Calculated properties

With r2SCAN meta-GGA, we obtain for a (100)-oriented surface of orthorhombic Sc2W3O12 (top layer O, then O and WO) an outward relaxation of surface O atoms relative to the slab center of -0.14 angstrom.
With HSE06 hybrid DFT, we obtain for W_Y in YAG (Y3Al5O12) (Ia-3d) a (2+/3+) triple donor level above the valence band of 1.35 eV, a (2+/3+) triple donor level below the conduction band of 4.96 eV, a (+/2+) double donor level above the valence band of 2.85 eV, a (+/2+) double donor level below the conduction band of 3.46 eV, a (0/+) donor level above the valence band of 4.59 eV and a (0/+) donor level below the conduction band of 1.72 eV.
Calculations on the (110) surface of CuPN2 (I-42d) (ending in N over CuP, from the bulk band edges) with r2SCAN meta-GGA yield an ionization energy of 5.29 eV.
With r2SCAN meta-GGA, we obtain for a (111)-oriented surface of HfRh3B (Pm-3m) (top layer B, then HfRh3) an electron work function of 4.81 eV.